DFT results

compound, case, theory, remark, Bader charge of the reacting Sn atom at the transition state [e], Bader charge of the reacting O atom at the transition state [e], Bader charge of the reacting F atom at the transition state [e], Bader charge of the reacting H atom at the transition state [e]
bare rutile SnO2(110), "etch step *SnF + HF(g) → *SnF-F + H (on 1 O) (HF splitting its H-F bond; once the site has reacted with 1 HF), 1.29 nm² cell", r2SCAN+rVV10, sensitive to the slab's thickness; charges from the smooth valence density, 2.61, -1.23, -0.81, 0.74